PBEsol on HSE06 geometries gives Ca on Zr's site next to Cl on O's site in monoclinic ZrO2 in P21/c (charge -2, spin 1/2, on the O site with 3 Zr at a mean 2.09 Å, about C1 symmetry, nucleus: Zr with 7 O at 2.07 to 2.29 Å, 3.11 Å from the atom with the most spin) (remark: not checked against measurements) a quadrupole interaction constant eQV_zz/h for zirconium-91 of 11.3 MHz. HSE06 predicts that a Ta dopant on a Hf site paired with a Sr dopant on a Hf site (TaHf–SrHf) in ordered Hf0.5Zr0.5O2 in Pc (polar orthorhombic phase, Hf and Zr in alternate (001) planes, charge 0, spin 1/2, about C1 symmetry, nucleus: Zr with 7 O at 2.03 to 2.29 Å, 4.01 Å from the atom with the most spin) (remark: this charge is never the stable one) has a quadrupole interaction constant eQV_zz/h for zirconium-91 of 23.1 MHz, a ηQ of 0.48, an integrated spin magnetization in the atom's Voronoi volume of 0.009 electrons, a PAW-sphere s spin population of the atom of 0.002 electrons, a p-projected spin magnetization within the atom's PAW sphere of 0.003 electrons and a d-projected spin magnetization within the atom's PAW sphere of 0.003 electrons. PBEsol on HSE06 geometries predicts that F on O's site in ZrSiO4 in I41/amd (charge 0, spin 1/2, about Cs symmetry, nucleus: Zr with 8 O at 2.12 to 2.31 Å, 3.63 Å from the atom with the most spin) (remark: not checked against measurements; this charge is never the stable one) has a quadrupole interaction constant eQV_zz/h for zirconium-91 of -22.8 MHz.